DFT results

Calculations on Cs2Al2S3Br2 (P-43m) with DFT-PBE yield a formation energy of -1.39 eV per atom.

Calculations on Cs4NiO5 (Cm) with r²SCAN+U yield a formation energy of -1.14 eV per atom.

With DFT-r2SCAN, we obtain for KLi2Bi (Fm-3m) a formation energy of -0.55 eV per atom.

Calculations on Ba3Ho4O9 (R3) with DFT-PBEsol yield a formation energy of -3.30 eV per atom.

With r²SCAN+rVV10, we obtain for Na4AsI (I41/amd) a formation energy of -0.82 eV per atom.

With r²SCAN+rVV10, we obtain for Tl2BeGeTe4 (I-42m) a formation energy of -0.28 eV per atom.

Calculations on SrMg2Si2 (I4/mmm) with DFT-r2SCAN yield a formation energy of -0.38 eV per atom.

With PBE+U, we obtain for Ba2CrOsO6 (P63mc) a formation energy of -2.40 eV per atom.

With r²SCAN+rVV10, we obtain for CoMnSe2 (Pc) a formation energy of -0.52 eV per atom.

With DFT-r2SCAN, we obtain for SrNi4Si4 (I4/m) a formation energy of -0.53 eV per atom.

Calculations on magnesium disulfate (P1) with DFT-HSE06 yield a formation energy of -1.67 eV per atom.

Calculations on LaEuCo2O6 (Pmn21) with DFT-r2SCAN yield a formation energy of -2.40 eV per atom.

With DFT-r2SCAN, we obtain for Ba3La2Al2O7(O2)2 (I4mm) a formation energy of -2.89 eV per atom.

Calculations on Lu2BiO4I (Cmcm) with DFT-PBE yield a formation energy of -2.39 eV per atom.

Calculations on KPtF5 (C2/m) (no spin) with DFT-r2SCAN yield a formation energy of -2.02 eV per atom.

Calculations on KAgPdBr6 (R3) with r²SCAN+rVV10 yield a formation energy of -0.68 eV per atom.

With DFT-PBE, we obtain for MgMnO3 (R-3) a formation energy of -2.13 eV per atom.

Calculations on Th3RuPt2Al3 (P-62m) with DFT-r2SCAN yield a formation energy of -0.99 eV per atom.

Calculations on Tl2Mn3Se4 (C2/m) with DFT-r2SCAN yield a formation energy of -0.78 eV per atom.

With r²SCAN+rVV10, we obtain for iron diindium tetraselenide (R3m) a formation energy of -0.52 eV per atom.

With r²SCAN+rVV10, we obtain for Tl2AgTaS4 (C2/c) a formation energy of -0.72 eV per atom.

With r²SCAN+U, we obtain for ZnMn3O4 (P-43m) a formation energy of -1.89 eV per atom.

Calculations on MgAg2Sn (Fm-3m) with DFT-PBE yield a formation energy of -0.09 eV per atom.

With DFT-r2SCAN, we obtain for TiNbC2 (R-3m) a formation energy of -0.84 eV per atom.